Simulation summary

DFT-PBE run on Sn3SrBa2O9 (P-3m1) finished: excess enthalpy over a mechanical mixture of Pm-3m BaSnO3 and Pm-3m SrSnO3 = 1.791 meV/atom